According to HSE06 ΔSCF on r²SCAN geometries, a Hf substitutional on La complexed with a Zr substitutional on La in hexagonal La2O3 in P-3m1, trigonal (charge +2, on the O site with 4 La at 2.37 to 2.45 Å, atom: O with 1 Hf at 2.16 Å, 1 Zr at 2.16 Å and 2 La at 2.53 Å, 2.2 Å from the defect) (remark: such values missed their lab check) has a core-level O 1s binding-energy shift (relative to the same site in the perfect crystal) of 0.68 eV and a core-level O 1s binding-energy shift (relative to the mean over O's sites in the perfect crystal) of 0.81 eV.
At the LAK ΔSCF on r²SCAN geometries level, an O atom (neighbours Zn at 1.92 Å (which has 3 O), Zn at 1.96 Å (4 O), Zn at 2.03 Å (3 O), In at 2.35 Å (5 O); 2.66 Å from the defect) at an O vacancy (charge 0; the missing O was bonded to 1 Ga and 3 Zn; nearest metals Zn at 1.4 Å, Ga at 1.6 Å, Zn at 2.4 Å, Zn at 2.6 Å and Zn at 3.3 Å) in a-In–Ga–Zn–O with cation ratio In:Ga:Zn = 1:3:6 (remark: not checked against measurements; a learned potential made the glass; includes a lasting rearrangement of the glass) shows a core-level O 1s binding-energy shift (relative to its element's mean in the defect-free film) of -0.23 eV.
At the HSE06 ΔSCF level, an O atom (bonded to 2 Si at 1.63 to 1.64 Å with an angle of 149°; 2.0 Å from the defect's centre; at the Si/SiO2 interface at the channel's upper face) at a Si dangling bond (backed by two Si and one O) with added F (charge 0; 0.1 Å into the amorphous SiO2 from the Si/SiO2 interface at the channel's upper face) in a stack of HfO2/SiO2 on Si(001) (model 2) (remark: atoms' shifts narrowly missed their lab check; one small model of the interface) shows a core-level O 1s binding-energy shift (relative to the same atom without the defect) of 0.15 eV.
At the HSE06 ΔSCF on r²SCAN+rVV10 geometries level, an O atom (in CH3O; bonded to C, and to C of the surface) of reacted MeOH (split into CH3O (on C) and H (on C)) on bare (100) face of diamond, reconstructed 2×1 with symmetric dimers (coverage 0.99 per nm²) (remark: not checked against measurements; other products may be lower) shows a core-level O 1s binding-energy shift (relative to O bonded to H and C in gaseous MeOH) of -1.03 eV.
According to PBEsol ΔSCF on HSE06 geometries, an O atom (bonded to 3 Hf at 1.96 to 2.17 Å; 3.1 Å from the defect's centre; 5.8 Å into the amorphous HfO2 from the other interface) at an O vacancy (charge +2; 3.7 Å into the amorphous HfO2 from the interface) in a stack of amorphous HfO2 on amorphous InGaZn4O7 (remark: atoms' shifts narrowly missed their lab check; one small model of the interface; includes a wider rearrangement of the stack; atoms move off their sites; the defect has rebonded away from its first site) has a core-level O 1s binding-energy shift (relative to the same atom without the defect) of 0.52 eV, an initial-state part of the O 1s shift (relative to the same atom without the defect) of 0.42 eV and a final-state (screening) part of the O 1s shift (relative to the same atom without the defect) of 0.10 eV.
At the HSE06 ΔSCF on r²SCAN geometries level, the O atom (of those within 4 Å) whose 1s level changes most at an O vacancy holding one H (charge -1; with two electrons trapped on metals) in amorphous In-Ga-Zn oxide (In:Ga:Zn = 1:4:1) (remark: not checked against measurements; a learned potential made the glass; without the cell's charged background, about 0.2 eV higher per unit of positive charge; some sites may ionize in a larger cell; some sites include a lasting rearrangement of the glass; most sites are probably less stable than at charge +1) shows a core-level O 1s binding-energy shift (relative to its element's mean in the defect-free film, mean over 26 sites) of -0.35 eV, a core-level O 1s binding-energy shift (relative to its element's mean in the defect-free film, lowest of 26 sites) of -1.30 eV, a core-level O 1s binding-energy shift (relative to its element's mean in the defect-free film, highest of 26 sites) of 0.94 eV, a core-level O 1s binding-energy shift (relative to its element's mean in the defect-free film, mean over the 5 sites where it's bonded to 2 Ga and 1 Zn) of -0.43 eV, a core-level O 1s binding-energy shift (relative to its element's mean in the defect-free film, mean over the 4 sites where it's bonded to 3 Ga) of 0.09 eV and a core-level O 1s binding-energy shift (relative to its element's mean in the defect-free film, mean over the 6 sites where it's bonded to 1 In and 2 Ga) of -0.47 eV.
According to HSE06 ΔSCF on r²SCAN+rVV10 geometries, an O atom (bonded to Ru, and to Ga and In of the surface) of intact adsorbed RuO4 on bare In0.5Ga0.5As(110) (coverage 0.69 per nm²) (remark: not checked against measurements; the alloy is an ordered stand-in; a bond of the surface opens; less sure, as electrons probably drifted into a level that the hole pulls down) has a core-level O 1s binding-energy shift (relative to O bonded to Ru in gaseous RuO4) of -4.20 eV.
According to PBEsol ΔSCF on HSE06 geometries, an O atom (bonded to 1 O at 1.42 Å and 2 In at 2.20 to 2.22 Å; 3.6 Å from the defect's centre; 3.1 Å into the amorphous In2O3 from the interface) at an In vacancy with added 3 H (charge +6; 3.0 Å into the amorphous In2O3 from the interface) in a stack of bilayer of a-HfO2 on top of a-In2O3 (remark: atoms' shifts narrowly missed their lab check; one small model of the interface; includes a wider rearrangement of the stack; an unsure alignment) has a core-level O 1s binding-energy shift (relative to the same atom without the defect) of 3.29 eV, an initial-state part of the O 1s shift (relative to the same atom without the defect) of 2.98 eV and a final-state (screening) part of the O 1s shift (relative to the same atom without the defect) of 0.31 eV.
At the LAK ΔSCF on r²SCAN geometries level, an O atom (of a hydroxyl; neighbours Ga at 1.93 Å (which has 5 O), Ga at 2.11 Å (6 O), In at 2.62 Å (6 O); H at 0.982 Å; 0.98 Å from the defect) at interstitial H (charge +1; as a hydroxyl; nearest metals Ga at 2.4 Å, In at 2.6 Å, Ga at 2.6 Å, In at 2.9 Å and In at 2.9 Å) in amorphous In-Ga-Zn oxide (In:Ga:Zn = 3:1:1) (remark: a learned potential made the glass; without the cell's charged background, about 0.2 eV higher per unit of positive charge) shows a core-level O 1s binding-energy shift (relative to its element's mean in the defect-free film) of 1.27 eV.
At the r²SCAN ΔSCF level, an O atom (neighbours Ga at 1.83 Å (which has 4 O), Ga at 1.84 Å (4 O), Ga at 1.95 Å (5 O)) in amorphous indium-gallium oxide (1:5 In:Ga) (defect-free, quenched sample 7) (remark: not checked against measurements; a learned potential made the glass) shows a core-level O 1s binding-energy shift (relative to its element's mean in the defect-free film) of 0.46 eV.
According to HSE06 ΔSCF on r²SCAN+rVV10 geometries, an O atom (bonded to H and C, and to Ta of the surface) of intact adsorbed MeOH on amorphous Ta2O5 with 4.7 OH per nm² (coverage 0.79 per nm²) (remark: not checked against measurements; one small patch, and a learned potential made the glass; the surface is metastable, as it has a lower form) has a core-level O 1s binding-energy shift (relative to O bonded to H and C in gaseous MeOH) of -0.26 eV.
According to r²SCAN ΔSCF on r²SCAN+rVV10 geometries, an O atom (in C3H9O3Ti; bonded to C and Ti, and to Ti of the surface) of the adsorbed product of the step O-H* + Ti(OMe)4 → O-Ti(OMe)3* + MeOH on hydroxylated anatase TiO2(001), with 4.7 terminal OH per nm² (coverage 0.78 per nm²) (remark: not checked against measurements; the real surface's full reconstruction is left out; the product may have lower forms) has a core-level O 1s binding-energy shift (relative to O bonded to C and Ti in gaseous Ti(OMe)4) of 0.31 eV, an initial-state part of the O 1s shift (relative to O bonded to C and Ti in gaseous Ti(OMe)4) of 1.71 eV and a final-state (screening) part of the O 1s shift (relative to O bonded to C and Ti in gaseous Ti(OMe)4) of -1.40 eV.
At the r²SCAN ΔSCF on HSE06+D3(BJ) geometries level, an O atom (bonded to 2 Al at 1.73 to 1.76 Å with an angle of 116°; 3.5 Å from the defect's centre; 1.7 Å into the amorphous Al2O3 from the interface) at an O dangling bond (backed by two Al) (charge +1; 0.1 Å into the amorphous Al2O3 from the interface) in a stack of a-Al2O3 on monolayer MoS2 (remark: atoms' shifts narrowly missed their lab check; one small model of the interface; includes a wider rearrangement of the stack; atoms move off their sites; the defect has rebonded away from its first site) shows a core-level O 1s binding-energy shift (relative to the mean line inside the amorphous Al2O3 without the defect) of -1.12 eV.
According to r²SCAN ΔSCF, a Zn substitutional on Ga complexed with the O vacancy in monoclinic Ga2O3 (charge +1, on the O site with 3 Ga at 1.84 to 1.94 Å and the Ga site with 4 O at 1.84 to 1.87 Å, atom: O with 2 Ga at 1.82 to 1.90 Å and 1 Zn at 1.84 Å, 1.8 Å from the defect) (remark: such values missed their lab check) has a core-level O 1s binding-energy shift (relative to the same site in the perfect crystal) of -0.10 eV, a core-level O 1s binding-energy shift (relative to the mean over O's sites in the perfect crystal) of 0.02 eV, an initial-state part of the O 1s shift (relative to the same site in the perfect crystal) of -0.05 eV and a final-state (screening) part of the O 1s shift (relative to the same site in the perfect crystal) of -0.05 eV.
According to r²SCAN ΔSCF on r²SCAN+rVV10 geometries, an O atom (bonded to H and C, and to Al of the surface; donating an H bond to F) of intact adsorbed acetylacetone (enol) on AlN(0001) surface with three F atoms per four surface Al atoms (coverage 1.00 per nm²) (remark: not checked against measurements; the slab has an unscreened polarization field; a bond of the surface opens) has a core-level O 1s binding-energy shift (relative to O bonded to H and C in gaseous Hacac) of 1.84 eV, an initial-state part of the O 1s shift (relative to O bonded to H and C in gaseous Hacac) of 3.12 eV and a final-state (screening) part of the O 1s shift (relative to O bonded to H and C in gaseous Hacac) of -1.28 eV.
According to LAK ΔSCF on r²SCAN geometries, an O atom (of a hydroxyl; neighbours Zn at 1.97 Å (which has 4 O), Zn at 2.01 Å (4 O), Zn at 2.06 Å (4 O); H at 1.006 Å; 1.01 Å from the defect) at interstitial H (charge +1; as a hydroxyl; nearest metals Zn at 2.2 Å, Zn at 2.3 Å, Zn at 2.4 Å, Zn at 2.5 Å and Zn at 2.6 Å) in amorphous In-Zn oxide (In:Zn = 1:5) (remark: a learned potential made the glass; without the cell's charged background, about 0.2 eV higher per unit of positive charge) has a core-level O 1s binding-energy shift (relative to its element's mean in the defect-free film) of 1.81 eV.
At the r²SCAN ΔSCF level, the O vacancy complexed with an interstitial H atom in romarchite (OSn) (charge +1, atom: O with 4 Sn at 2.19 to 2.29 Å, 2.6 Å from the defect) (remark: such values missed their lab check; the H fills the vacancy) shows a core-level O 1s binding-energy shift (relative to the perfect crystal) of 0.23 eV, an initial-state part of the O 1s shift (relative to the perfect crystal) of 0.33 eV and a final-state (screening) part of the O 1s shift (relative to the perfect crystal) of -0.10 eV.
According to LAK ΔSCF on r²SCAN geometries, an O atom (neighbours Ga at 1.83 Å (which has 4 O), In at 2.08 Å (5 O), In at 2.23 Å (6 O); 2.41 Å from the defect) at an O vacancy holding one H (charge -1; as H on metal; the missing O was bonded to 2 In and 2 Ga; nearest metals Ga at 1.7 Å, Ga at 1.9 Å, In at 2.9 Å, In at 3.4 Å and In at 3.4 Å) in a-In–Ga–Zn–O with cation ratio In:Ga:Zn = 3:2:1 (remark: not checked against measurements; a learned potential made the glass; it may ionize in a larger cell; metals trap two of the electrons, and in HSE06 such forms are almost never as stable as charge +1; includes a lasting rearrangement of the glass; without the cell's charged background, about 0.2 eV higher per unit of positive charge) has a core-level O 1s binding-energy shift (relative to its element's mean in the defect-free film) of 0.51 eV.
At the HSE06 ΔSCF level, an O atom (bonded to 3 Al at 1.75 to 1.89 Å; 2.7 Å from the defect's centre; 2.6 Å into the amorphous Al2O3 from the interface) at an O vacancy with 2 N in place of 2 O beside it (charge +2; 0.6 Å into the amorphous Al2O3 from the interface) in a stack of bilayer of a-Al2O3 on top of a-InGaZnO4 (remark: atoms' shifts narrowly missed their lab check; one small model of the interface; includes a wider rearrangement of the stack; an unsure alignment; atoms move off their sites) shows a core-level O 1s binding-energy shift (relative to the mean line inside the amorphous Al2O3 without the defect) of 0.88 eV.
According to r²SCAN ΔSCF on HSE06 geometries, an O atom (bonded to 1 Si at 1.59 Å and 1 Ga at 1.79 Å with an angle of 129°; 3.7 Å from the defect's centre; 0.9 Å into the amorphous SiO2 from the interface at the Ga face (0001) of GaN) at an N vacancy with added F (charge 0; 0.2 Å into the GaN from the interface at the Ga face (0001) of GaN) in a stack of SiO2 on the polar planes of GaN (remark: atoms' shifts narrowly missed their lab check; one small model of the interface) has a core-level O 1s binding-energy shift (relative to the mean line inside the amorphous SiO2 without the defect) of -1.50 eV.
According to LAK ΔSCF on r²SCAN geometries, an O atom (of a hydroxyl; neighbours Ga at 2.03 Å (which has 5 O), Ga at 2.05 Å (6 O), Ga at 2.28 Å (6 O); H at 0.978 Å; 0.98 Å from the defect) at interstitial H (charge +1; as a hydroxyl; nearest metals Ga at 2.4 Å, Ga at 2.5 Å, In at 2.7 Å, Ga at 2.9 Å and Ga at 3.0 Å) in amorphous In-Ga-Zn oxide (In:Ga:Zn = 2:3:1) (remark: a learned potential made the glass; without the cell's charged background, about 0.2 eV higher per unit of positive charge) has a core-level O 1s binding-energy shift (relative to its element's mean in the defect-free film) of 1.44 eV.
According to HSE06 ΔSCF, an O atom (bonded to 1 C at 1.45 Å and 1 Si at 1.63 Å with an angle of 118°; 2.6 Å from the defect's centre; 1.0 Å into the amorphous SiO2 from the interface) at a Si dangling bond (backed by three C) (charge -1; 0.2 Å into the 4H-SiC from the interface) in a stack of 4H-SiC(1-100)/SiO2 interface structure (remark: atoms' shifts narrowly missed their lab check; one small model of the interface) has a core-level O 1s binding-energy shift (relative to the same atom without the defect) of -1.17 eV.
According to HSE06 ΔSCF, an O atom (bonded to 2 Si at 1.60 to 1.65 Å with an angle of 159°; 2.9 Å from the defect's centre; 0.4 Å into the amorphous SiO2 from the interface) at interstitial H (charge -1; 1.1 Å into the amorphous SiO2 from the interface) in a stack of SiO2 on (110)-oriented Si (remark: atoms' shifts narrowly missed their lab check; one small model of the interface) has a core-level O 1s binding-energy shift (relative to the mean line inside the amorphous SiO2 without the defect) of -1.48 eV.
According to HSE06 ΔSCF, an O atom (bonded to 4 Zr at 2.04 to 2.30 Å; 2.4 Å from the defect's centre; 6.0 Å into the amorphous ZrO2 from the other interface) at an O vacancy (charge +1; spin moment 1 μB; 5.7 Å into the amorphous ZrO2 from the interface) in a stack of bilayer of a-ZrO2 on top of a-Al2O3 (remark: atoms' shifts narrowly missed their lab check; one small model of the interface; the mean of any spin-split line) has a core-level O 1s binding-energy shift (relative to the mean line inside the amorphous ZrO2 without the defect) of 0.92 eV.
According to r²SCAN ΔSCF on r²SCAN+rVV10 geometries, an O atom (in CHNiO2; bonded to C and Ni; one of 2 alike) of the adsorbed product of the step O-Ni(C5H5)* + HCOOH → O-Ni(O2CH)* + CpH (earlier: NiCp2 binds at O-H and loses Cp as CpH) on OH-terminated α-cristobalite SiO2(101) bearing 4.9 single Si–OH groups per square nanometer (coverage 0.61 per nm²) (remark: not checked against measurements; the product may have lower forms) has a core-level O 1s binding-energy shift (relative to O bonded to C in gaseous HCOOH) of -0.81 eV, an initial-state part of the O 1s shift (relative to O bonded to C in gaseous HCOOH) of 0.71 eV and a final-state (screening) part of the O 1s shift (relative to O bonded to C in gaseous HCOOH) of -1.52 eV.
According to LAK ΔSCF on r²SCAN geometries, an O atom (bonded to 1 Si at 1.86 Å and 3 W at 2.09 to 2.31 Å; bonded to the added Si; 1.4 Å outside the electrode's outer plane) at Si on Hf's site (2.8 Å into the monoclinic HfO2(010) from the electrode's outer plane) in a stack of monoclinic HfO2(010) between W(110) electrodes (remark: atoms' shifts narrowly missed their lab check; one small model of the interface; includes a wider rearrangement of the stack; atoms move off their sites; the shift's zero is unsure by a few tenths of an eV) has a core-level O 1s binding-energy shift (relative to the mean line 3 to 5.5 Å from the metal in the monoclinic HfO2(010) without the defect) of 0.19 eV.
According to PBEsol ΔSCF on HSE06+D3(BJ) geometries, an O atom (bonded to 5 Hf at 2.13 to 2.79 Å; 2.3 Å from the defect's centre; 6.1 Å into the amorphous HfO2 from the other interface) at an O vacancy (charge +2; 6.1 Å into the amorphous HfO2 from the interface) in a stack of amorphous HfO2 on monolayer MoS2 (remark: atoms' shifts narrowly missed their lab check; one small model of the interface; includes a wider rearrangement of the stack) has a core-level O 1s binding-energy shift (relative to the same atom without the defect) of 0.40 eV, an initial-state part of the O 1s shift (relative to the same atom without the defect) of 0.52 eV and a final-state (screening) part of the O 1s shift (relative to the same atom without the defect) of -0.12 eV.
At the HSE06 ΔSCF level, an O atom (bonded to 3 Hf at 2.08 to 2.21 Å; 2.4 Å from the defect's centre; 1.6 Å into the amorphous HfO2 from the interface) at an O vacancy (charge 0; 1.1 Å into the amorphous HfO2 from the interface) in a stack of bilayer of a-HfO2 on top of a-InGa3Zn2O8 (remark: atoms' shifts narrowly missed their lab check; one small model of the interface) shows a core-level O 1s binding-energy shift (relative to the mean line inside the amorphous HfO2 without the defect) of 0.03 eV.
At the LAK ΔSCF on r²SCAN geometries level, an O atom (neighbours Ga at 1.90 Å (which has 4 O), Ga at 1.91 Å (4 O), Zn at 1.95 Å (4 O), Zn at 2.27 Å (4 O); 1.59 Å from the defect) at an O vacancy (charge +2; the missing O was bonded to 1 In, 1 Ga and 2 Zn; nearest metals Zn at 2.1 Å, Zn at 2.3 Å, Ga at 2.3 Å, In at 2.6 Å and Ga at 2.9 Å) in a-In–Ga–Zn–O with cation ratio In:Ga:Zn = 1:1:4 (remark: not checked against measurements; a learned potential made the glass; without the cell's charged background, about 0.2 eV higher per unit of positive charge) shows a core-level O 1s binding-energy shift (relative to its element's mean in the defect-free film) of 1.24 eV.
According to HSE06 ΔSCF on r²SCAN geometries, antisite Si on the Hf sublattice complexed with the O vacancy in zircon-type HfO4Si (charge 0, atom: O with 2 Si at 1.67 to 1.71 Å and 1 Hf at 2.19 Å, 1.7 Å from the defect) (remark: such values missed their lab check) has a core-level O 1s binding-energy shift (relative to the perfect crystal) of 1.50 eV.
At the PBEsol ΔSCF on r²SCAN+rVV10 geometries level, an O atom (in HO4Ru; bonded to H and Ru; accepting an H bond from O) of reacted RuO4 (turned into HO4Ru (with H from the slab, on Ge)) on (2×1)-reconstructed Ge(100) surface with one Ge–OH and one Ge–H per dimer, all Ge–OH on the same side of the row (coverage 0.78 per nm²) (remark: not checked against measurements; other products may be lower) shows a core-level O 1s binding-energy shift (relative to O bonded to Ru in gaseous RuO4) of -3.43 eV.
According to r²SCAN ΔSCF on HSE06 geometries, an O atom (bonded to 1 H at 0.97 Å, 1 Si at 1.70 Å and 1 Hf at 2.21 Å; bonded to the added H; 0.9 Å into the amorphous SiO2 from the interface) at interstitial H (charge +1; 1.7 Å into the amorphous SiO2 from the interface) in a stack of bilayer of a-Hf0.5Zr0.5O2 on top of a-SiO2 (remark: atoms' shifts narrowly missed their lab check; one small model of the interface) has a core-level O 1s binding-energy shift (relative to the same atom without the defect) of 3.34 eV.